Simulation summary

Within r2SCAN ΔSCF on r2SCAN+rVV10 geometries, a surface Zn atom (bonded to 3 O, and to O of the adsorbate; 1.2 Å below the adsorbate-free surface's top heavy atom; one of 2 alike) beside reacted acetic acid (split into C2H3O2 (on Zn) and H (on F)) on fluorinated wurtzite ZnO(0001), with 5.6 bridging F per nm² (coverage 0.92 × 10¹⁴ cm⁻²) (remark: its lab check passed, but had no case like this; the slab has an unscreened polarization field; the slab's own field lowers the top's lines by roughly 0.2 eV against the substrate's; its calibration, in a metal, may not carry over; other products may be lower) is found to have a binding energy E_b of the zinc 2p3/2 level with respect to the vacuum level of the surface without adsorbates (calibrated to one measured line) of 1026.81 eV.